Calculated properties

With GGA-PBEsol, we obtain for Cu₂Ni(100) (Immm) (6.2 Å film) a D(E) averaged from about 0.2 eV below to about 0.2 eV above EF of 0.789 states/eV per atom.
Calculations on ordered W₀.₅Mo₀.₅(010) (Cmmm) (8.9 Å film) with GGA-PBEsol yield a work function φ of 4.85 eV.
Calculations on Mg2CrMoO8 (Amm2) with GGA-PBE (remark: doubtful: it includes the strain energy of another functional's geometry) yield an energy of mixing ΔE_mix (reference states: MgCrO₄ and MgMoO₄, both in space group Cmcm) of 5.625 meV atom⁻¹.
With GGA-PBEsol, we obtain for a (101)-cut slab of CoMo (about 8 Å thick ({111} on the underlying cubic axes), with Rh for the outermost Co) a work function φ of 5.22 eV.
With GGA-PBE, we obtain for ThCr2Si2-type As₂BaPd₂(100) (I4/mmm) (9.0 Å film) a mean nearest-neighbour distance of 2.661 Å, a geometric slab thickness excluding atomic radii of 7.098 Å and a shortest interatomic distance of 2.513 Å.
With rSCAN, we obtain for GaInS₃ (R3c) a V/N of 20.2 Å^3/atom.
Calculations on an Au_Be center in BeO₄Te (I-4) (1 in 5) with HSE06 yield a theoretical electronic gap between occupied and empty levels of 1.929 eV, a total magnetic moment per cell of 1 Bohr magnetons and a highest spin moment of any atom of 0.558 Bohr magnetons.
With rev-vdW-DF2, we obtain for an ultrathin sheet of ordered Hf₀.₄Zr₀.₂Ti₀.₄S₂ (C2) (2 layers) (remark: doubtful) a conduction-band effective mass of 0.51 m0.